DFT results

At the PBEsol level, a Li-for-Na substitution in rhombohedral sodium lanthanum oxide (space group R-3m) (1-in-7 replacement) shows a length of lattice vector a of 3.649 Å, a unit-cell edge length c of 16.40 Å, an average of the 6 shortest interatomic distances from the doping site of 2.550 Å and a change in average atomic volume of -0.975 %.
At the PBE+D3(BJ) level, a sheet of Mo2S3Se (space group C2/m) (2 layers) shows an average nearest-neighbour interatomic distance of 2.420 Å, a vertical distance between the top and bottom atoms of 9.472 Å and an avg. interlayer spacing of 6.082 Å.
According to r2SCAN, rhombohedral ordered Hf0.2Zr0.8Se2 (space group R-3m) has a mean density of states in a window of roughly ±0.4 eV centred on EF of 0.272 states/eV per atom.
At the r2SCAN level, a Cd-for-Co substitution in calcite-type cobalt(II) carbonate (1-in-8 replacement) (remark: not the ground state) shows a computed largest energy gap near the Fermi level of 1.504 eV and a computed energy separation between the highest filled and lowest empty states of 1.504 eV.